We ran Boltzmann equation in PET-MAD, on a structure that the potential relaxed and DFT didn't on copper cobalt rhodium oxide (Cu2CoRhO4) [R-3m, #166] (temperature: 300) and found that its average lattice thermal conductivity at 300 K from the Boltzmann transport equation with a machine-learned potential is 57.51 W/(m·K), its highest principal lattice thermal conductivity at 300 K from the Peierls–Boltzmann equation with a machine-learned force field is 60.29 W/(m·K), its smallest principal value of the MLIP-based BTE lattice thermal conductivity tensor at 300 K is 51.96 W/(m·K), its max/min LTC anisotropy at 300 K (MLIP-BTE) is 1.16, its isotopically pure mean κL at 300 K (MLIP, BTE) is 59.29 W/(m·K) and its average fractional linewidth Γ/ω at T = 300 K from the phonon BTE with an ML potential is 1.2 %.
When K2TaSbO6 [Fm-3m, #225] (temperature: 300, grain: 20) is calculated with Boltzmann equation in PET-MAD, on a structure that the potential relaxed and DFT didn't, the average lattice thermal conductivity at 300 K from the Boltzmann transport equation with a machine-learned potential is 20.26 W/(m·K), the highest principal lattice thermal conductivity at 300 K from the Peierls–Boltzmann equation with a machine-learned force field is 20.26 W/(m·K), the smallest principal value of the MLIP-based BTE lattice thermal conductivity tensor at 300 K is 20.26 W/(m·K), the max/min LTC anisotropy at 300 K (MLIP-BTE) is 1.00, the isotopically pure mean κL at 300 K (MLIP, BTE) is 20.48 W/(m·K) and the average fractional linewidth Γ/ω at T = 300 K from the phonon BTE with an ML potential is 0.9 %.